Computed values

MACE-MPA-0 (machine-learned potential) predicts that ScAlO3 (P4/mbm) has a bulk modulus of 204 GPa. Experiment gives ScAlO3 (orthorhombic perovskite, Pnma) a bulk modulus of 218 GPa (298 K). GGA-PBEsol gives Al$_{3}$GaO$_{6}$ (R$\bar{3}$) a bulk modulus of 192 GPa. GGA-PBEsol gives Mg2YCSb (P4/mmm) a bulk modulus of 82 GPa. GGA-PBEsol predicts that B$_{5}$AlSb$_{6}$ (P3m1) has a bulk modulus of 87 GPa.